First-principles data

At the DFT (r2SCAN) level, interstitial B in monoclinic HfO2 (space group P21/c) (net spin 0 μB at charge +3 and 1 μB at charge +2, in a metastable form at charge +3) (remark: one charge is never the lowest (negative U); the carrier changes its orbital on the way; the host also self-traps holes; such barriers missed their lab check, and real ones can be far lower) shows a classical hole capture barrier at charge +2 from the configuration coordinate diagram of 0.31 eV.